Computed values

## amorphous InGaZnO4, O atom (bonded to 1 In, 1 Ga and 2 Zn; 3.92 Å from the defect) at an O vacancy holding one H (charge -1; as H on metal; the missing O was bonded to 1 In, 1 Ga and 2 Zn; nearest metals Ga at 1.7 Å, Zn at 2.0 Å, Zn at 2.4 Å, In at 3.1 Å and Ga at 3.2 Å)
r2SCAN results
remark: such values missed their lab check; a learned potential made the glass; it may ionize in a larger cell; metals trap two of the electrons, and in HSE06 such forms are almost never as stable as charge +1
C_Q (e²qQ/h) of ¹⁷O: 3.38 MHz
quadrupolar asymmetry: 0.56

## amorphous In-Ga-Zn oxide (In:Ga:Zn = 4:2:3), O atom (bonded to 1 In, 2 Ga and 1 Zn at 1.84 to 2.36 Å), defect-free, quenched sample 1
LAK on r²SCAN geometries results
remark: such values missed their lab check; a learned potential made the glass; the sign means little, as η is near 1
C_Q (e²qQ/h) of ¹⁷O: 3.30 MHz

## amorphous phase of In-Ga-Zn-O with 2:1:2 cation stoichiometry, O atom (bonded to 1 In and 3 Zn; 3.47 Å from the defect) at interstitial H (charge -1; as a hydroxyl; nearest metals Zn at 2.5 Å, In at 2.6 Å, Ga at 2.6 Å, Zn at 2.6 Å and Zn at 2.7 Å)
LAK on r²SCAN geometries results
remark: such values missed their lab check; a learned potential made the glass; it may ionize in a larger cell; metals trap two of the electrons, and in HSE06 such forms are almost never as stable as charge +1
C_Q (e²qQ/h) of ¹⁷O: -2.41 MHz

## amorphous In-Zn-O with In:Zn = 1:2, O atom (neighbours Zn at 1.91 Å (which has 4 O), Zn at 1.95 Å (3 O), Zn at 1.98 Å (4 O), In at 2.15 Å (6 O); 2.37 Å from the defect) at an O vacancy holding one H (charge -1; as H on metal; the missing O was bonded to 2 In and 2 Zn; nearest metals Zn at 1.9 Å, Zn at 2.0 Å, In at 2.2 Å, In at 2.4 Å and Zn at 3.3 Å)
r2SCAN results
remark: such values missed their lab check; a learned potential made the glass; it may ionize in a larger cell; metals trap two of the electrons, and in HSE06 such forms are almost never as stable as charge +1; the sign means little, as η is near 1
C_Q (e²qQ/h) of ¹⁷O: 2.50 MHz
quadrupolar asymmetry: 0.95

## amorphous In-Zn-O with In:Zn = 1:1, O atom (bonded to 4 In; 3.91 Å from the defect) at interstitial H (charge +1; as a hydroxyl; nearest metals Zn at 2.3 Å, Zn at 2.5 Å, In at 2.6 Å, Zn at 2.9 Å and In at 2.9 Å)
r2SCAN results
remark: such values missed their lab check; a learned potential made the glass
C_Q (e²qQ/h) of ¹⁷O: -1.99 MHz
quadrupolar asymmetry: 0.82

## amorphous In-Ga-Zn oxide (In:Ga:Zn = 1:2:1), O atom (bonded to 1 In, 2 Ga and 1 Zn; to 1 In and 2 Ga without the defect; 3.94 Å from the defect) at an O vacancy (charge +2; the missing O was bonded to 3 In; nearest metals In at 2.3 Å, In at 2.5 Å, In at 2.7 Å, Ga at 3.3 Å and Ga at 3.9 Å)
LAK on r²SCAN geometries results
remark: such values missed their lab check; a learned potential made the glass
C_Q (e²qQ/h) of ¹⁷O: -4.12 MHz

## amorphous In-Ga oxide (In:Ga = 1:1), O atom (bonded to 2 In and 1 Ga at 1.81 to 2.21 Å), defect-free, quenched sample 2
LAK on r²SCAN geometries results
remark: such values missed their lab check; a learned potential made the glass
C_Q (e²qQ/h) of ¹⁷O: 3.85 MHz

## amorphous In-Ga-Zn oxide (In:Ga:Zn = 10:1:1), O atom (bonded to 4 In; 2.96 Å from the defect) (the higher in coupling of 2 such) at an O vacancy (charge 0; the missing O was bonded to 3 In; nearest metals In at 1.7 Å, In at 2.1 Å, In at 2.1 Å, In at 3.1 Å and In at 3.6 Å)
r2SCAN results
remark: such values missed their lab check; a learned potential made the glass; the sign means little, as η is near 1
C_Q (e²qQ/h) of ¹⁷O: 1.89 MHz
quadrupolar asymmetry: 0.93

## amorphous In-Ga-O with In:Ga = 3:1, O atom (bonded to 4 In at 2.12 to 2.27 Å), defect-free, melt-quenched sample 4
r2SCAN results
remark: such values missed their lab check; a learned potential made the glass
C_Q (e²qQ/h) of ¹⁷O: 2.21 MHz
quadrupolar asymmetry: 0.54

## amorphous phase of In-Ga-Zn-O with 1:3:6 cation stoichiometry, O atom (bonded to 1 Ga and 2 Zn; 2.98 Å from the defect) at an O vacancy holding one H (charge +1; as H on metal; the missing O was bonded to 1 Ga and 3 Zn; nearest metals Zn at 1.8 Å, Zn at 1.9 Å, Zn at 2.3 Å, Ga at 2.8 Å and Zn at 3.3 Å)
r2SCAN results
remark: such values missed their lab check; a learned potential made the glass
C_Q (e²qQ/h) of ¹⁷O: 5.85 MHz
quadrupolar asymmetry: 0.24

## amorphous phase of In-Ga-Zn-O with 2:1:1 cation stoichiometry, O atom (bonded to 2 In and 1 Zn at 2.06 to 2.12 Å), defect-free, melt-quenched sample 6
HSE06 on r²SCAN geometries results
remark: such values missed their lab check; a learned potential made the glass
C_Q (e²qQ/h) of ¹⁷O: -2.98 MHz

## amorphous phase of In-Ga-Zn-O with 1:1:4 cation stoichiometry, O atom (bonded to 1 In, 1 Ga and 1 Zn; 3.09 Å from the defect) at interstitial H (charge -1; as H on metal; nearest metals Zn at 1.7 Å, In at 2.0 Å, Zn at 2.4 Å, Zn at 3.1 Å and Ga at 3.3 Å)
HSE06 on r²SCAN geometries results
remark: such values missed their lab check; a learned potential made the glass; usually not the lowest form at this charge
C_Q (e²qQ/h) of ¹⁷O: 5.27 MHz